Computed values

| crystal | system | functional | remark | result |
|---|---|---|---|---|
| OH-terminated amorphous SiO2 (4.1 OH nm⁻²) | band of the Hf-N stretch of N bonded to two C and Hf (mixed with the skeletal bend at N bonded to two C and Hf; the lower in wavenumber of 2 such; 2 modes per cell) at the reacting site before the step O-H* + O-Hf(NEtMe)3* → (O)2Hf(NEtMe)2* + HNEtMe (earlier: Hf(NEtMe)4 binds at O-H and loses NEtMe as HNEtMe), slab model with a cell area of 1.5 nm² | r2SCAN+rVV10 | such values missed their lab check in r2SCAN+rVV10; one small patch, and a learned potential made the glass | intensity-weighted band centre (harmonic) 515 cm-1; vibrational wavenumber in the harmonic approximation with hydrogen exchanged for deuterium 464 cm-1 |
| β-phase Si3N4 (0001) surface with areal densities of 6.0 NH2/nm² and 6.0 NH/nm² | band of the antisymmetric Si-N stretch of NH bonded to two Si (mixed with the rock of NH2 bonded to Si; one mode per cell) at the reacting site after the step N-H* + Hf(NEtMe)4 → N-Hf(NEtMe)3* + HNEtMe, slab model with a cell area of 1.5 nm² | DFT (PBEsol) | such values missed their lab check in r2SCAN+rVV10; the product may have lower forms | wave number (harmonic) 903 cm-1 |
| monoclinic hafnium(IV) oxide | interstitial C atom (C_i), charge +1, C1 symmetry, local vibrational mode: the 2nd highest of 2, an asymmetric O-C-O stretch | HSE06 at r2SCAN's lattice | its lab check passed, but had no case like this | wave number within the harmonic approximation 946 cm-1 |
| otherwise clean Si(001)-2×1 | band of the bend of GeH bonded to Ge and two Si (4 modes per cell) at the reacting site before the step H* + H* → H2(g) (at the two atoms of one dimer (Ge-H and Ge-H)), 2.4 nm² cell | r2SCAN+rVV10 | - | intensity-weighted band centre (harmonic) 571 cm-1; vibrational wavenumber in the harmonic approximation with hydrogen exchanged for deuterium 407 cm-1 |